Computed values

N dangling bond backed by two Ga and one Al, with the N replaced by Se, near the Si3N4/polar Al0.25Ga0.75N interfaces, 1.1 Å into the Al0.25Ga0.75N from its (000-1) nitrogen-face interface with Si3N4 (interface 2) | r²SCAN (remark: one site in one model; not checked against measurements) | passivation reaction energy (negative if exothermic) exchanging atoms with trigonal Se and N2 molecules (Fermi level at mid-gap of Al0.25Ga0.75N) -0.65 eV